Relaxed structures from a DFT study of the reaction OH* + H2O2 → OOH* + H2O (surface group's replacement) on hydroxylated anatase TiO2(001), with 4.7 terminal OH per nm²

They can include metastable forms and reference structures, such as a clean host or a free molecule. Learned potentials proposed many of the starting structures, and made any amorphous part.

A slab (H14O80Ti36), relaxed in r2SCAN+rVV10 with the first 63 atoms held:
130
Lattice="11.3252 0 0 0 11.3252 0 0 0 25" pbc="T T F"
H 8.209 0.358 6
H 1.219 0.565 6.51
H 5.074 3.08 6.616
O 7.602 0.597 6.709
H 11.316 2.146 6.725
O 0.296 0.587 6.818
O 3.492 0.589 6.821
H 3.692 1.567 6.768
H 7.426 2.144 6.76
O 11.254 3.138 6.788
O 4.137 3.077 6.883
O 7.269 3.125 6.881
O 0.017 5.879 7.621
O 3.733 5.895 7.627
O 7.56 5.909 7.598
O 11.28 9.149 7.622
O 3.805 9.166 7.598
O 7.571 9.197 7.658
Ti 11.31 4.165 8.206
Ti 3.755 10.856 8.22
Ti 7.536 10.867 8.233
Ti 3.772 4.221 8.28
Ti 7.527 4.213 8.252
Ti 11.322 10.812 8.269
Ti -0.001 7.499 8.414
Ti 3.772 7.538 8.405
Ti 7.549 7.511 8.417
O 5.666 11.151 8.643
O 1.909 3.917 8.657
O 9.411 4.004 8.693
O 9.453 11.131 8.65
O 5.644 4.198 8.778
O 5.663 7.532 8.775
O 9.434 7.519 8.785
O 1.884 7.566 8.78
O 1.871 10.9 8.752
O 3.765 3.738 10.233
O 7.541 3.722 10.218
O 11.323 3.737 10.187
O 7.551 11.246 10.197
O 11.315 11.25 10.237
O 3.781 11.277 10.204
O 3.774 7.502 10.328
O 7.546 7.479 10.333
O 11.324 7.494 10.337
Ti 1.874 3.714 10.639
Ti 9.431 3.734 10.633
Ti 5.655 11.305 10.639
Ti 9.438 11.298 10.65
Ti 5.659 3.75 10.664
Ti 1.887 7.501 10.727
Ti 5.658 7.518 10.728
Ti 9.437 7.509 10.728
Ti 1.89 11.271 10.658
O 1.876 1.839 11.058
O 5.665 1.846 11.059
O 9.434 1.844 11.06
O 1.883 5.615 11.093
O 5.657 5.631 11.125
O 9.435 5.617 11.103
O 1.894 9.389 11.119
O 5.66 9.404 11.093
O 9.427 9.398 11.096
O 5.65 11.3 12.629
O 9.431 11.287 12.624
O 1.884 3.717 12.67
O 5.655 3.725 12.693
O 9.428 3.721 12.683
O 1.884 7.504 12.685
O 5.653 7.523 12.689
O 9.434 7.51 12.685
O 1.887 11.29 12.652
Ti 1.88 9.407 13.039
Ti 5.653 9.42 13.027
Ti 9.43 9.408 13.027
Ti 9.433 1.849 13.083
Ti 1.881 1.853 13.096
Ti 5.66 1.855 13.106
Ti 1.881 5.599 13.11
Ti 5.651 5.609 13.122
Ti 9.441 5.594 13.119
O 3.768 9.406 13.428
O 7.543 9.403 13.42
O 11.319 9.388 13.427
O 7.543 1.812 13.517
O 11.321 1.808 13.514
O 3.772 5.61 13.537
O 11.324 5.596 13.548
O 3.767 1.813 13.555
O 7.54 5.62 13.553
O 9.433 1.581 15.027
O 1.897 5.915 15.042
O 1.884 9.436 14.99
O 9.427 9.444 14.978
O 5.656 9.455 14.973
O 1.859 1.697 15.079
O 5.675 1.66 15.083
O 5.647 5.894 15.078
O 9.431 5.887 15.051
Ti 3.771 9.436 15.345
Ti 7.543 9.411 15.338
Ti 11.317 9.4 15.347
Ti 0.002 1.405 15.494
Ti 3.767 1.44 15.526
Ti 7.56 1.395 15.496
Ti 0 6.077 15.533
Ti 3.759 6.113 15.51
Ti 7.552 6.09 15.507
O 3.797 7.799 16.127
O 7.53 7.78 16.126
O 11.312 7.789 16.142
O 3.772 11.084 16.134
O 7.523 11.057 16.136
O 11.317 11.069 16.118
H 3.509 3.464 16.93
H 7.847 4.065 16.892
O 0.04 5.041 16.937
O 3.731 2.49 16.982
O 7.739 2.473 16.96
O 11.121 2.483 16.976
H 0.026 4.049 17.028
O 3.705 5.032 16.957
O 7.588 5.026 16.956
H 10.286 2.373 17.455
H 7.029 2.536 17.656
H 4.398 4.978 17.668
H 4.968 2.758 18.135
H 6.413 4.746 18.147
O 5.763 3.018 18.67
O 5.642 4.466 18.707

A slab (H14O80Ti36), relaxed in r2SCAN+rVV10 with the first 63 atoms held:
130
Lattice="11.3252 0 0 0 11.3252 0 0 0 25" pbc="T T F"
H 8.209 0.358 6
H 1.219 0.565 6.51
H 5.074 3.08 6.616
O 7.602 0.597 6.709
H 11.316 2.146 6.725
O 0.296 0.587 6.818
O 3.492 0.589 6.821
H 3.692 1.567 6.768
H 7.426 2.144 6.76
O 11.254 3.138 6.788
O 4.137 3.077 6.883
O 7.269 3.125 6.881
O 0.017 5.879 7.621
O 3.733 5.895 7.627
O 7.56 5.909 7.598
O 11.28 9.149 7.622
O 3.805 9.166 7.598
O 7.571 9.197 7.658
Ti 11.31 4.165 8.206
Ti 3.755 10.856 8.22
Ti 7.536 10.867 8.233
Ti 3.772 4.221 8.28
Ti 7.527 4.213 8.252
Ti 11.322 10.812 8.269
Ti -0.001 7.499 8.414
Ti 3.772 7.538 8.405
Ti 7.549 7.511 8.417
O 5.666 11.151 8.643
O 1.909 3.917 8.657
O 9.411 4.004 8.693
O 9.453 11.131 8.65
O 5.644 4.198 8.778
O 5.663 7.532 8.775
O 9.434 7.519 8.785
O 1.884 7.566 8.78
O 1.871 10.9 8.752
O 3.765 3.738 10.233
O 7.541 3.722 10.218
O 11.323 3.737 10.187
O 7.551 11.246 10.197
O 11.315 11.25 10.237
O 3.781 11.277 10.204
O 3.774 7.502 10.328
O 7.546 7.479 10.333
O 11.324 7.494 10.337
Ti 1.874 3.714 10.639
Ti 9.431 3.734 10.633
Ti 5.655 11.305 10.639
Ti 9.438 11.298 10.65
Ti 5.659 3.75 10.664
Ti 1.887 7.501 10.727
Ti 5.658 7.518 10.728
Ti 9.437 7.509 10.728
Ti 1.89 11.271 10.658
O 1.876 1.839 11.058
O 5.665 1.846 11.059
O 9.434 1.844 11.06
O 1.883 5.615 11.093
O 5.657 5.631 11.125
O 9.435 5.617 11.103
O 1.894 9.389 11.119
O 5.66 9.404 11.093
O 9.427 9.398 11.096
O 5.651 11.297 12.629
O 9.432 11.284 12.618
O 1.885 3.722 12.671
O 5.658 3.726 12.692
O 9.425 3.721 12.683
O 1.873 7.514 12.666
O 5.654 7.517 12.695
O 9.433 7.505 12.692
O 1.892 11.294 12.657
Ti 1.879 9.416 13.04
Ti 5.653 9.416 13.03
Ti 9.429 9.406 13.03
Ti 5.664 1.846 13.107
Ti 9.43 1.843 13.08
Ti 1.89 1.863 13.103
Ti 1.873 5.616 13.092
Ti 5.654 5.597 13.122
Ti 9.434 5.587 13.126
O 3.766 9.405 13.431
O 7.542 9.403 13.423
O 11.317 9.398 13.432
O 0.006 1.812 13.518
O 7.55 1.819 13.508
O 3.768 5.616 13.526
O 11.315 5.59 13.542
O 3.772 1.824 13.561
O 7.536 5.624 13.575
O 9.438 1.518 15.004
O 1.885 6.076 14.975
O 1.881 9.411 14.993
O 5.655 9.44 14.974
O 9.425 9.44 14.98
O 5.689 1.62 15.066
O 1.868 1.729 15.1
O 5.62 5.81 15.107
O 9.443 5.816 15.087
Ti 3.768 9.431 15.349
Ti 7.54 9.385 15.344
Ti 11.315 9.405 15.352
Ti 0.006 1.411 15.485
Ti 3.783 1.448 15.538
Ti 7.572 1.361 15.493
Ti 7.542 6.042 15.541
Ti 0.007 6.088 15.515
Ti 3.754 6.113 15.479
O 7.527 7.746 16.12
O 3.802 7.788 16.126
O 11.282 7.785 16.147
O 7.52 11.026 16.146
O 0.016 11.071 16.118
O 3.763 11.082 16.129
O 7.772 2.433 16.945
O 11.027 2.535 16.919
H 7.782 4.011 16.911
O 0.304 5.026 16.904
O 3.373 4.985 16.88
O 3.869 2.485 16.992
H 3.703 3.478 16.997
H 0.098 4.05 16.982
O 7.55 4.982 16.972
H 2.442 5.027 17.172
H 10.134 2.486 17.295
H 7.088 2.414 17.7
H 5.111 2.473 18.203
H 6.344 4.458 18.377
O 5.939 2.617 18.724
O 5.812 4.019 19.071

A slab (H14O80Ti36), relaxed in r2SCAN+rVV10 with the first 63 atoms held:
130
Lattice="11.3252 0 0 0 11.3252 0 0 0 25" pbc="T T F"
H 8.209 0.358 6
H 1.219 0.565 6.51
H 5.074 3.08 6.616
O 7.602 0.597 6.709
H 11.316 2.146 6.725
O 0.296 0.587 6.818
O 3.492 0.589 6.821
H 3.692 1.567 6.768
H 7.426 2.144 6.76
O 11.254 3.138 6.788
O 4.137 3.077 6.883
O 7.269 3.125 6.881
O 0.017 5.879 7.621
O 3.733 5.895 7.627
O 7.56 5.909 7.598
O 11.28 9.149 7.622
O 3.805 9.166 7.598
O 7.571 9.197 7.658
Ti 11.31 4.165 8.206
Ti 3.755 10.856 8.22
Ti 7.536 10.867 8.233
Ti 3.772 4.221 8.28
Ti 7.527 4.213 8.252
Ti 11.322 10.812 8.269
Ti -0.001 7.499 8.414
Ti 3.772 7.538 8.405
Ti 7.549 7.511 8.417
O 5.666 11.151 8.643
O 1.909 3.917 8.657
O 9.411 4.004 8.693
O 9.453 11.131 8.65
O 5.644 4.198 8.778
O 5.663 7.532 8.775
O 9.434 7.519 8.785
O 1.884 7.566 8.78
O 1.871 10.9 8.752
O 3.765 3.738 10.233
O 7.541 3.722 10.218
O 11.323 3.737 10.187
O 7.551 11.246 10.197
O 11.315 11.25 10.237
O 3.781 11.277 10.204
O 3.774 7.502 10.328
O 7.546 7.479 10.333
O 11.324 7.494 10.337
Ti 1.874 3.714 10.639
Ti 9.431 3.734 10.633
Ti 5.655 11.305 10.639
Ti 9.438 11.298 10.65
Ti 5.659 3.75 10.664
Ti 1.887 7.501 10.727
Ti 5.658 7.518 10.728
Ti 9.437 7.509 10.728
Ti 1.89 11.271 10.658
O 1.876 1.839 11.058
O 5.665 1.846 11.059
O 9.434 1.844 11.06
O 1.883 5.615 11.093
O 5.657 5.631 11.125
O 9.435 5.617 11.103
O 1.894 9.389 11.119
O 5.66 9.404 11.093
O 9.427 9.398 11.096
O 1.884 11.289 12.648
O 5.656 11.293 12.623
O 9.426 11.293 12.633
O 1.874 3.716 12.673
O 5.657 3.724 12.693
O 9.44 3.724 12.68
O 1.887 7.502 12.69
O 5.658 7.522 12.687
O 9.436 7.512 12.682
Ti 1.883 9.405 13.037
Ti 5.658 9.415 13.028
Ti 9.43 9.414 13.027
Ti 1.874 1.846 13.105
Ti 5.656 1.846 13.094
Ti 9.427 1.863 13.089
Ti 1.89 5.593 13.115
Ti 5.668 5.603 13.118
Ti 9.437 5.602 13.117
O 3.771 9.408 13.429
O 7.544 9.39 13.425
O 11.319 9.397 13.425
O 3.763 1.82 13.539
O 7.545 1.813 13.518
O 11.31 1.808 13.53
O 3.774 5.611 13.538
O 0.006 5.611 13.55
O 7.551 5.603 13.552
O 5.664 1.589 15.035
O 9.449 5.916 15.042
O 1.882 9.446 14.984
O 5.655 9.45 14.981
O 9.433 9.442 14.979
O 1.87 1.652 15.075
O 9.415 1.681 15.071
O 1.898 5.875 15.072
O 5.654 5.909 15.056
Ti 3.769 9.43 15.345
Ti 7.544 9.4 15.345
Ti 11.319 9.417 15.342
Ti 3.772 1.418 15.51
Ti 7.547 1.402 15.5
Ti 11.304 1.418 15.512
Ti 3.788 6.106 15.5
Ti 7.557 6.079 15.532
Ti 11.322 6.094 15.514
O 0.018 7.786 16.13
O 3.751 7.789 16.122
O 7.546 7.794 16.144
O 3.754 11.071 16.147
O 7.542 11.07 16.123
O 11.323 11.07 16.127
H 4.043 3.466 16.89
H 11.051 4.075 16.918
O 3.845 5.012 16.944
O 7.585 5.029 16.925
O 3.877 2.478 16.966
O 7.425 2.468 17.001
O 11.25 2.502 16.96
H 7.572 4.037 17.025
O 11.284 5.046 16.971
H 6.726 2.258 17.633
H 0.619 2.546 17.668
H 3.154 4.978 17.658
H 2.648 2.787 18.157
H 1.15 4.743 18.166
O 1.86 3.036 18.705
O 1.936 4.487 18.716

A slab (H14O80Ti36), relaxed in r2SCAN+rVV10 with the first 63 atoms held:
130
Lattice="11.3252 0 0 0 11.3252 0 0 0 25" pbc="T T F"
H 8.209 0.358 6
H 1.219 0.565 6.51
H 5.074 3.08 6.616
O 7.602 0.597 6.709
H 11.316 2.146 6.725
O 0.296 0.587 6.818
O 3.492 0.589 6.821
H 3.692 1.567 6.768
H 7.426 2.144 6.76
O 11.254 3.138 6.788
O 4.137 3.077 6.883
O 7.269 3.125 6.881
O 0.017 5.879 7.621
O 3.733 5.895 7.627
O 7.56 5.909 7.598
O 11.28 9.149 7.622
O 3.805 9.166 7.598
O 7.571 9.197 7.658
Ti 11.31 4.165 8.206
Ti 3.755 10.856 8.22
Ti 7.536 10.867 8.233
Ti 3.772 4.221 8.28
Ti 7.527 4.213 8.252
Ti 11.322 10.812 8.269
Ti -0.001 7.499 8.414
Ti 3.772 7.538 8.405
Ti 7.549 7.511 8.417
O 9.453 11.131 8.65
O 5.666 11.151 8.643
O 1.91 3.917 8.657
O 9.411 4.004 8.693
O 5.644 4.198 8.778
O 5.663 7.532 8.775
O 9.434 7.519 8.785
O 1.884 7.566 8.78
O 1.871 10.9 8.752
O 3.765 3.738 10.233
O 7.541 3.722 10.218
O 11.323 3.737 10.187
O 7.551 11.246 10.197
O 11.315 11.25 10.237
O 3.781 11.277 10.204
O 3.774 7.502 10.328
O 7.546 7.479 10.333
O 11.324 7.494 10.337
Ti 1.874 3.714 10.639
Ti 9.431 3.734 10.633
Ti 5.655 11.305 10.639
Ti 9.438 11.298 10.65
Ti 5.659 3.75 10.664
Ti 1.887 7.501 10.727
Ti 5.658 7.518 10.728
Ti 9.437 7.51 10.728
Ti 1.89 11.271 10.658
O 1.876 1.839 11.058
O 5.665 1.846 11.06
O 9.434 1.844 11.06
O 1.883 5.615 11.093
O 5.657 5.632 11.125
O 9.435 5.617 11.103
O 1.894 9.389 11.119
O 5.66 9.404 11.093
O 9.427 9.398 11.096
O 1.885 11.289 12.648
O 5.657 11.293 12.623
O 9.425 11.293 12.633
O 1.873 3.716 12.674
O 5.657 3.725 12.694
O 9.442 3.723 12.68
O 1.887 7.502 12.689
O 5.657 7.523 12.686
O 9.438 7.512 12.682
Ti 1.883 9.405 13.038
Ti 5.657 9.416 13.029
Ti 9.43 9.413 13.028
Ti 1.873 1.846 13.105
Ti 5.655 1.846 13.096
Ti 9.427 1.861 13.089
Ti 1.891 5.592 13.115
Ti 5.668 5.604 13.117
Ti 9.437 5.601 13.117
O 3.771 9.41 13.43
O 7.544 9.39 13.426
O 11.319 9.399 13.426
O 3.764 1.82 13.54
O 7.545 1.814 13.519
O 11.311 1.806 13.529
O 3.774 5.61 13.537
O 0.006 5.611 13.552
O 7.551 5.603 13.552
O 5.664 1.585 15.037
O 9.448 5.917 15.043
O 1.882 9.447 14.985
O 9.433 9.444 14.98
O 5.656 9.455 14.983
O 1.87 1.655 15.075
O 9.417 1.681 15.068
O 1.899 5.878 15.072
O 5.654 5.918 15.053
Ti 3.769 9.432 15.347
Ti 7.544 9.4 15.346
Ti 11.319 9.419 15.342
Ti 3.772 1.419 15.51
Ti 7.548 1.402 15.503
Ti 11.304 1.418 15.512
Ti 3.788 6.109 15.502
Ti 7.556 6.08 15.53
Ti 11.322 6.095 15.513
O 0.016 7.787 16.129
O 3.75 7.793 16.125
O 7.547 7.795 16.146
O 0 11.071 16.128
O 3.751 11.073 16.149
O 7.545 11.072 16.126
H 4.046 3.465 16.89
H 11.053 4.076 16.918
O 3.849 5.017 16.944
O 7.577 5.025 16.919
O 3.871 2.48 16.965
O 7.442 2.465 17.007
O 11.249 2.502 16.961
H 7.564 4.034 17.025
O 11.285 5.047 16.971
H 6.8 2.219 17.685
H 0.618 2.546 17.669
H 3.158 4.98 17.658
H 2.646 2.788 18.154
H 1.153 4.745 18.163
O 1.862 3.038 18.706
O 1.939 4.49 18.713

A slab (H12O79Ti36), relaxed in r2SCAN+rVV10 with the first 63 atoms held:
127
Lattice="11.3252 0 0 0 11.3252 0 0 0 25" pbc="T T F"
H 8.209 0.358 6
H 1.219 0.565 6.51
H 5.074 3.08 6.616
O 7.602 0.597 6.709
H 11.316 2.146 6.725
O 0.296 0.587 6.818
O 3.492 0.589 6.821
H 3.692 1.567 6.768
H 7.426 2.144 6.76
O 11.254 3.138 6.788
O 4.137 3.077 6.883
O 7.269 3.125 6.881
O 0.017 5.879 7.621
O 3.733 5.895 7.627
O 7.56 5.909 7.598
O 11.28 9.149 7.622
O 3.805 9.166 7.598
O 7.571 9.197 7.658
Ti 11.31 4.165 8.206
Ti 3.755 10.856 8.22
Ti 7.536 10.867 8.233
Ti 3.772 4.221 8.28
Ti 7.527 4.213 8.252
Ti 11.322 10.812 8.269
Ti -0.001 7.499 8.414
Ti 3.772 7.538 8.405
Ti 7.549 7.511 8.417
O 5.666 11.151 8.643
O 1.909 3.917 8.657
O 9.411 4.004 8.693
O 9.453 11.131 8.65
O 5.644 4.198 8.778
O 5.663 7.532 8.775
O 9.434 7.519 8.785
O 1.884 7.566 8.78
O 1.871 10.9 8.752
O 3.765 3.738 10.233
O 7.541 3.722 10.218
O 11.323 3.737 10.187
O 7.551 11.246 10.197
O 11.315 11.25 10.237
O 3.781 11.277 10.204
O 3.774 7.502 10.328
O 7.546 7.479 10.333
O 11.324 7.494 10.337
Ti 1.874 3.714 10.639
Ti 9.431 3.734 10.633
Ti 5.655 11.305 10.639
Ti 9.438 11.298 10.65
Ti 5.659 3.75 10.664
Ti 1.887 7.501 10.727
Ti 5.658 7.518 10.728
Ti 9.437 7.509 10.728
Ti 1.89 11.271 10.658
O 1.876 1.839 11.058
O 5.665 1.846 11.059
O 9.434 1.844 11.06
O 1.883 5.615 11.093
O 5.657 5.631 11.125
O 9.435 5.617 11.103
O 1.894 9.389 11.119
O 5.66 9.404 11.093
O 9.427 9.398 11.096
O 1.893 11.289 12.643
O 5.644 11.295 12.62
O 9.453 11.291 12.623
O 1.868 3.723 12.671
O 5.671 3.736 12.696
O 9.431 3.729 12.679
O 1.887 7.506 12.692
O 5.678 7.527 12.686
O 9.407 7.507 12.697
Ti 1.889 9.406 13.038
Ti 5.66 9.423 13.028
Ti 9.437 9.412 13.027
Ti 1.888 1.841 13.103
Ti 5.656 1.855 13.086
Ti 9.457 1.853 13.082
Ti 1.878 5.587 13.103
Ti 5.662 5.618 13.132
Ti 9.414 5.591 13.133
O 3.777 9.436 13.431
O 11.324 9.43 13.423
O 7.549 9.461 13.426
O 0 1.843 13.532
O 7.556 1.806 13.486
O 3.777 1.858 13.529
O 3.757 5.643 13.524
O 11.313 5.662 13.537
O 7.542 5.619 13.627
O 1.892 1.567 15.034
O 5.684 1.551 15.018
O 9.426 1.569 15.027
O 1.886 9.403 14.987
O 5.667 9.364 14.984
O 9.438 9.382 14.976
O 9.457 5.702 15.114
O 1.881 5.771 15.086
O 5.609 5.9 15.058
Ti 0 9.407 15.34
Ti 3.777 9.424 15.347
Ti 7.552 9.379 15.334
Ti 7.567 1.369 15.423
Ti 0.005 1.399 15.518
Ti 3.779 1.413 15.505
Ti 11.301 6.045 15.511
Ti 3.746 6.094 15.5
Ti 7.529 5.982 15.638
O 0.006 7.721 16.087
O 7.592 7.695 16.084
O 3.743 7.759 16.12
O 3.794 11.038 16.147
O 7.55 11.022 16.109
O 11.314 11.018 16.145
O 7.533 2.648 16.756
O 3.848 2.502 16.88
O 11.29 2.466 16.9
H 3.752 3.491 16.981
H 11.314 3.459 17.016
O 3.785 5.062 17.044
H 6.641 2.876 17.059
O 0.063 5.015 17.055
O 6.725 5.18 17.136
H 8.247 4.063 17.215
O 8.146 5.049 17.396
H 4.54 5.242 17.623
H 0.768 5.233 17.678

A slab (H12O79Ti36), relaxed in r2SCAN+rVV10 with the first 63 atoms held:
127
Lattice="11.3252 0 0 0 11.3252 0 0 0 25" pbc="T T F"
H 8.209 0.358 6
H 1.219 0.565 6.51
H 5.074 3.08 6.616
O 7.602 0.597 6.709
H 11.316 2.146 6.725
O 0.296 0.587 6.818
O 3.492 0.589 6.821
H 3.692 1.567 6.768
H 7.426 2.144 6.76
O 11.254 3.138 6.788
O 4.137 3.077 6.883
O 7.269 3.125 6.881
O 0.017 5.879 7.621
O 3.733 5.895 7.627
O 7.56 5.909 7.598
O 11.28 9.149 7.622
O 3.805 9.166 7.598
O 7.571 9.197 7.658
Ti 11.31 4.165 8.206
Ti 3.755 10.856 8.22
Ti 7.536 10.867 8.233
Ti 3.772 4.221 8.28
Ti 7.527 4.213 8.252
Ti 11.322 10.812 8.269
Ti -0.001 7.499 8.414
Ti 3.772 7.538 8.405
Ti 7.549 7.511 8.417
O 5.666 11.151 8.643
O 1.909 3.917 8.657
O 9.411 4.004 8.693
O 9.453 11.131 8.65
O 5.644 4.198 8.778
O 5.663 7.532 8.775
O 9.434 7.519 8.785
O 1.884 7.566 8.78
O 1.871 10.9 8.752
O 3.765 3.738 10.233
O 7.541 3.722 10.218
O 11.323 3.737 10.187
O 7.551 11.246 10.197
O 11.315 11.25 10.237
O 3.781 11.277 10.204
O 3.774 7.502 10.328
O 7.546 7.479 10.333
O 11.324 7.494 10.337
Ti 1.874 3.714 10.639
Ti 9.431 3.734 10.633
Ti 5.655 11.305 10.639
Ti 9.438 11.298 10.65
Ti 5.659 3.75 10.664
Ti 1.887 7.501 10.727
Ti 5.658 7.518 10.728
Ti 9.437 7.509 10.728
Ti 1.89 11.271 10.658
O 1.876 1.839 11.058
O 5.665 1.846 11.059
O 9.434 1.844 11.06
O 1.883 5.615 11.093
O 5.657 5.631 11.125
O 9.435 5.617 11.103
O 1.894 9.389 11.119
O 5.66 9.404 11.093
O 9.427 9.398 11.096
O 5.657 11.293 12.629
O 9.456 11.289 12.626
O 1.877 3.717 12.67
O 5.651 3.727 12.691
O 9.443 3.718 12.687
O 1.907 7.503 12.684
O 5.662 7.52 12.686
O 9.422 7.513 12.682
O 1.862 11.293 12.659
Ti 1.89 9.408 13.037
Ti 5.664 9.419 13.026
Ti 9.436 9.408 13.026
Ti 9.435 1.84 13.111
Ti 1.863 1.851 13.121
Ti 5.653 1.857 13.089
Ti 1.905 5.594 13.098
Ti 5.662 5.61 13.126
Ti 9.429 5.588 13.103
O 0 9.37 13.427
O 3.776 9.396 13.425
O 7.552 9.397 13.423
O 3.765 1.789 13.524
O 7.533 1.801 13.504
O 0.005 5.64 13.504
O 11.317 1.835 13.609
O 3.775 5.6 13.556
O 7.552 5.601 13.551
O 9.385 1.569 15.031
O 1.873 5.887 15.048
O 9.461 5.9 15.042
O 5.664 9.432 14.977
O 1.889 9.451 14.987
O 9.44 9.48 14.98
O 5.659 1.686 15.066
O 1.907 1.764 15.094
O 5.667 5.908 15.062
Ti 0 9.441 15.335
Ti 3.778 9.409 15.341
Ti 7.552 9.396 15.341
Ti 0.016 6.109 15.437
Ti 3.754 1.433 15.503
Ti 7.524 1.384 15.488
Ti 3.779 6.08 15.534
Ti 7.555 6.07 15.522
Ti 11.303 1.5 15.623
O 3.765 7.796 16.137
O 7.575 7.782 16.134
O 11.318 7.793 16.095
O 0.039 11.12 16.096
O 3.785 11.092 16.101
O 7.521 11.054 16.132
O 11.316 4.872 16.81
O 3.736 5.039 16.937
O 7.616 5.008 16.922
O 7.565 2.438 17.016
O 3.851 2.482 17.031
H 3.757 4.045 17.03
H 7.521 4.017 16.995
O 10.492 2.324 17.102
H 10.424 4.659 17.121
H 0.683 3.448 17.198
O 0.588 2.456 17.367
H 8.319 2.259 17.597
H 4.557 2.272 17.655

A slab (H12O79Ti36), relaxed in r2SCAN+rVV10 with the first 63 atoms held:
127
Lattice="11.3252 0 0 0 11.3252 0 0 0 25" pbc="T T F"
H 8.209 0.358 6
H 1.219 0.565 6.51
H 5.074 3.08 6.616
O 7.602 0.597 6.709
H 11.316 2.146 6.725
O 0.296 0.587 6.818
O 3.492 0.589 6.821
H 3.692 1.567 6.768
H 7.426 2.144 6.76
O 11.254 3.138 6.788
O 4.137 3.077 6.883
O 7.269 3.125 6.881
O 0.017 5.879 7.621
O 3.733 5.895 7.627
O 7.56 5.909 7.598
O 11.28 9.149 7.622
O 3.805 9.166 7.598
O 7.571 9.197 7.658
Ti 11.31 4.165 8.206
Ti 3.755 10.856 8.22
Ti 7.536 10.867 8.233
Ti 3.772 4.221 8.28
Ti 7.527 4.213 8.252
Ti 11.322 10.812 8.269
Ti -0.001 7.499 8.414
Ti 3.772 7.538 8.405
Ti 7.549 7.511 8.417
O 9.453 11.131 8.65
O 5.666 11.151 8.643
O 1.91 3.917 8.657
O 9.411 4.004 8.693
O 5.644 4.198 8.778
O 5.663 7.532 8.775
O 9.434 7.519 8.785
O 1.884 7.566 8.78
O 1.871 10.9 8.752
O 3.765 3.738 10.233
O 7.541 3.722 10.218
O 11.323 3.737 10.187
O 7.551 11.246 10.197
O 11.315 11.25 10.237
O 3.781 11.277 10.204
O 3.774 7.502 10.328
O 7.546 7.479 10.333
O 11.324 7.494 10.337
Ti 1.874 3.714 10.639
Ti 9.431 3.734 10.633
Ti 5.655 11.305 10.639
Ti 9.438 11.298 10.65
Ti 5.659 3.75 10.664
Ti 1.887 7.501 10.727
Ti 5.658 7.518 10.728
Ti 9.437 7.51 10.728
Ti 1.89 11.271 10.658
O 1.876 1.839 11.058
O 5.665 1.846 11.06
O 9.434 1.844 11.06
O 1.883 5.615 11.093
O 5.657 5.632 11.125
O 9.435 5.617 11.103
O 1.894 9.389 11.119
O 5.66 9.404 11.093
O 9.427 9.398 11.096
O 1.905 11.284 12.637
O 5.654 11.304 12.638
O 9.416 11.289 12.633
O 1.864 3.714 12.673
O 5.665 3.731 12.691
O 9.449 3.719 12.685
O 1.886 7.496 12.7
O 5.657 7.533 12.667
O 9.428 7.502 12.688
Ti 1.882 9.402 13.036
Ti 5.653 9.429 13.027
Ti 9.422 9.407 13.023
Ti 1.879 1.834 13.091
Ti 9.444 1.85 13.107
Ti 5.659 1.87 13.103
Ti 1.876 5.582 13.119
Ti 5.664 5.628 13.105
Ti 9.439 5.591 13.132
O 3.769 9.4 13.433
O 7.534 9.392 13.421
O 11.317 9.395 13.404
O 3.785 1.824 13.545
O 7.544 1.797 13.535
O 11.322 1.765 13.535
O 3.768 5.61 13.531
O 0.002 5.619 13.575
O 7.547 5.598 13.554
O 1.874 1.612 15.016
O 5.646 6.095 14.986
O 9.423 9.404 14.961
O 1.875 9.497 14.983
O 5.654 9.454 14.986
O 9.444 1.68 15.059
O 5.673 1.777 15.118
O 1.914 5.784 15.104
O 9.422 5.837 15.09
Ti 7.541 9.414 15.339
Ti 11.31 9.401 15.319
Ti 3.765 9.458 15.346
Ti 0.024 1.39 15.535
Ti 7.554 1.446 15.504
Ti 3.777 1.477 15.527
Ti 3.776 6.125 15.478
Ti 7.532 6.102 15.515
Ti 11.321 6.066 15.563
O 0.021 7.778 16.106
O 3.72 7.809 16.109
O 7.562 7.803 16.148
O 11.214 11.039 16.108
O 3.787 11.115 16.126
O 7.567 11.098 16.09
O 3.478 2.537 16.949
O 4.155 5.006 16.893
O 7.238 5.032 16.898
O 7.708 2.519 17.01
O 11.08 2.574 16.977
H 3.715 3.51 17.003
H 7.417 4.05 16.995
H 5.096 5.015 17.15
O 11.313 5.148 17.065
H 11.211 4.179 17.19
H 1.695 2.357 17.334
O 0.876 1.817 17.504
H 8.506 2.399 17.543
